Calculated properties

In3Al3N2Sb4 in P3m1, trigonal was studied in DFT (PBEsol), where its formation energy equals 0.0 eV per atom.